Computed values

formula; space group; theory; result; expt.
Cs2SiAs2; Ibam; r2SCAN+rVV10; "D_calc 4.22 g cm⁻³; E_compound − E_competing phases -111 meV atom⁻¹; E_coh 3.12 eV per atom"; -
Cu3CdTi4O12; Im-3; PBE; "D_calc 5.51 g cm⁻³; E_compound − E_competing phases 73 meV atom⁻¹; E_coh 5.54 eV per atom"; -
Ti8NbN; Cmcm; r2SCAN; "D_calc 5.07 g cm⁻³; E_coh 5.27 eV per atom; DOS at the Fermi level 0.743 per eV per atom"; -
BiSbS3; Pnma; r2SCAN+rVV10; "D_calc 5.72 g cm⁻³; E_compound − E_competing phases 2 meV atom⁻¹; E_coh 3.30 eV per atom"; -
TiGe2O6; P42/mnm; r2SCAN; "D_calc 5.50 g cm⁻³; E_compound − E_competing phases 34 meV atom⁻¹; E_coh 5.56 eV per atom"; -
CuFeSeS; C222; r2SCAN; "D_calc 4.66 g cm⁻³; E_compound − E_competing phases 79 meV atom⁻¹; E_coh 3.90 eV per atom"; -
Ba2P; P-3m1; r2SCAN+rVV10; "D_calc 3.37 g cm⁻³; E_compound − E_competing phases 38 meV atom⁻¹; E_coh 3.69 eV per atom; DOS at the Fermi level 0.47 per eV per atom"; -
HfTi7C; P3m1; r2SCAN; "D_calc 5.80 g cm⁻³; E_coh 5.39 eV per atom; DOS at the Fermi level 0.53 per eV per atom"; -
CrS; P42/mmc; r2SCAN; "D_calc 3.46 g cm⁻³; E_coh 4.01 eV per atom"; "CrS (monoclinic, C2/c): density 4.09 g/cm³ (theoretical density); CrS (phase not stated): cohesive energy 824 kJ/mol, or 4.27 eV per atom (heats of formation)"
Bi2WO6; C2/m; r2SCAN; "D_calc 9.31 g cm⁻³; E_compound − E_competing phases 22 meV atom⁻¹; E_coh 5.11 eV per atom"; Bi2WO6 (Pca21): density 9.5 g/cm³
Be2CrO4F2; P31m; r2SCAN+rVV10; "D_calc 3.24 g cm⁻³; E_compound − E_competing phases 210 meV atom⁻¹; E_coh 5.14 eV per atom"; -
YCuOSe; R-3m; r2SCAN+rVV10; "D_calc 6.21 g cm⁻³; E_compound − E_competing phases 54 meV atom⁻¹; E_coh 5.68 eV per atom"; -
Ca2Mn3O8; C2/m; r2SCAN; "D_calc 4.16 g cm⁻³; E_compound − E_competing phases -43 meV atom⁻¹; E_coh 5.34 eV per atom"; -
MgP4; P21/c; PBE; "D_calc 2.46 g cm⁻³; E_compound − E_competing phases -93 meV atom⁻¹; E_coh 3.42 eV per atom"; density 2.56 g/cm³ (CdP4 type, powder, directly measured density)
LiYbAs; Pnma; r2SCAN; "D_calc 7.10 g cm⁻³; E_coh 3.36 eV per atom; DOS at the Fermi level 0.19 per eV per atom"; -
Mn4Al; P213; r2SCAN; "D_calc 5.67 g cm⁻³; E_compound − E_competing phases 55 meV atom⁻¹; E_coh 3.39 eV per atom; DOS at the Fermi level 0.44 per eV per atom"; -